* short-circuited Mo(110)/wurtzite Al0.67Sc0.33N(0001)/Mo(110) capacitor, 8 cation planes thick, ordered alloy with zigzag chains of the rarer cation, bcc Mo strained to fit the film, single domain, with 1/3 F added for each outermost cation at its top interface, polarized toward the top interface, at the interface that the polarization points away from: r²SCAN+rVV10 (remark: not checked against measurements) distance between the film's outermost cation plane and the first electrode plane 2.55 Å, rumpling of the electrode's first atomic plane 0.29 Å, areal charge density σ of the nearer electrode half from Bader analysis 3.37 e/nm², mean QTAIM charge of the outermost N atoms in the film -2.01 e, maximum protrusion of film nitrogen beyond the film's outermost cations 0.87 Å
* a shorted capacitor of tetragonal (P4mm) PbTiO3 (001) on SrO-ended SrRuO3(001) and under Pt(001), 17 cation planes thick, ending in TiO2, cubic perovskite SrRuO3 and fcc Pt strained to fit the film, abrupt single-domain model, polarized away from the top interface, at the interface that the polarization points toward: r²SCAN+rVV10 (remark: not checked against measurements) distance between the film's outermost cation plane and the first electrode plane 1.94 Å, rumpling of the electrode's first atomic plane 0.28 Å, areal charge density σ of the nearer electrode half from Bader analysis -0.13 e/nm², mean QTAIM charge of the outermost O atoms in the film -1.29 e, maximum protrusion of film oxygen beyond the film's outermost cations -0.19 Å